Q: What does r2SCAN+rVV10 give for MoCl5 adsorbed on a full inhibitor layer of butylsilane (bound by SiH3(nBu) + H* → SiC4H11* + H2; 2.7 per nm²) on amorphous Al2O3 with 7.2 OH/nm² (1.11 nm² supercell) (remark: not checked against measurements; one patch of a glass that a learned potential made; the slab has a lower form)?
A: The molecular adsorption energy (negative if bound) is -1.05 eV.

Task: estimate the rev-vdW-DF2 result for the band of the antisymmetric Zr-Cl stretch of Cl bonded to Zr (one mode per cell) at the reacting site after the step Hf-O-H* + ZrCl4 → Hf-O-ZrCl3* + HCl (earlier: HfCl4 binds at O-H and loses Cl as HCl, then H2O replaces the grafted group's Cl with OH, releasing HCl (three times)) on hydroxylated (101) face of α-cristobalite SiO2 with 4.9 OH nm⁻² present as single silanols (cell area 1.6 nm²) (remark: not checked against measurements; the product may have lower forms).
Answer: infrared intensity (per cell, field normal to the surface) 43 km/mol